| Crystal | Symmetry | Theory | Result |
|---|---|---|---|
| tetragonal O3PbTi | P4mm, no. 99 | r2SCAN | electrons per atom (filled shells, Pb 6s) 1.8; band centre from the valence band top (filled shells, Pb 6s) -5.64 eV; electrons per atom (filled shells, Pb 6p) 0.9; band centre from the valence band top (filled shells, Pb 6p) -3.65 eV; electrons per atom (filled shells, Ti 3d) 2.0; band centre from the valence band top (filled shells, Ti 3d) -3.67 eV |
| Co2PtSn4 | R-3m, no. 166 | r2SCAN | electrons per atom (filled shells, Sn 5p) 2.6; band centre from the Fermi level (filled shells, Sn 5p) -3.59 eV |
| FeSc4Se | Pnma, no. 62 | r2SCAN | states at the Fermi level 0.64 per eV per atom |
| AsRb | P212121, no. 19 | r2SCAN+rVV10 | gap slope with pressure 69.8 meV/GPa; calculated gap slope with log volume -1.27 eV; calculated least direct gap slope with log volume -1.27 eV; hydrostatic bulk modulus 18.2 GPa |
| GaSn2Y | P4/mmm, no. 123 | r2SCAN | mean Bader charge (Y) 1.56 e; mean Bader charge (Ga) -0.44 e; mean Bader charge (Sn) -0.56 e |
| Br8Ge3Rb2 | C2/m, no. 12 | r2SCAN+rVV10 | energy of formation -0.99 eV/atom |
| Cs4LiCa3Br12 | Im-3m | r2SCAN+rVV10 | field gradient's asymmetry (Ca) 0.00; quadrupole coupling size (Ca) 0.041 MHz; highest NQR line (Ca) 0.009 MHz |
| AuGa2LaZn | I-4m2, no. 119 | r2SCAN | quadrupole coupling size (Zn) 8.43 MHz; highest NQR line (Zn) 2.53 MHz; field gradient Vzz (Ga) 1.68 ×10²¹ V/m²; field gradient's asymmetry (Ga) 0.54; quadrupole coupling size (Ga) 6.93 MHz; highest NQR line (Ga) 3.63 MHz |
| Al3CuGe2Sc2Y | Amm2, no. 38 | r2SCAN | field gradient Vzz (Cu) -1.69 ×10²¹ V/m²; field gradient's asymmetry (Cu) 0.32; quadrupole coupling size (Cu) 8.97 MHz; highest NQR line (Cu) 4.56 MHz; field gradient Vzz (Ge) -7.91 ×10²¹ V/m²; field gradient's asymmetry (Ge) 0.29 |
| Co4Ge10Yb5 | P4/mbm, no. 127 | r2SCAN | states at Fermi level with spin-orbit coupling 1.58 per eV per atom |
| Te | C2/m, no. 12 | r2SCAN+rVV10 | mean Bader charge (Te) 0.00 e |
| Al16Os7Sc6 | Fm-3m, no. 225 | r2SCAN | energy of formation -0.66 eV/atom |